Computed values

- ZrO₂ in the polar orthorhombic Pca2_1 phase, (111) film at 0% biaxial strain: r2SCAN+rVV10 average Bader charge per Zr atom 2.69 e, average Bader charge per O atom -1.35 e
- Pca2₁ ZrO₂ with an uncompensated oxygen-vacancy concentration of 1.56% of the O sublattice, (001) film at 0% biaxial strain, Zr32O63 cell: r2SCAN+rVV10 average Bader charge per Zr atom 2.65 e, average Bader charge per O atom -1.35 e